DFT results

stibnite Sb2S3, antimony-site sodium, substitutional on Wyckoff letter c (multiplicity 4), sulfur coordination number 6, mean neighbour distance 2.84 Å
functional: DD-RSH-CAM
distance from the Na atom to its nearest neighbour, S (charge +2): 2.69 Å
displacement of the Na atom from the lattice site (charge +2): 1.69 Å
distance from the Na atom to its nearest neighbour, S (charge 0): 2.79 Å
displacement of the Na atom from the lattice site (charge 0): 0.69 Å
distance from the Na atom to its nearest neighbour, S (charge -2): 2.80 Å
displacement of the Na atom from the lattice site (charge -2): 0.27 Å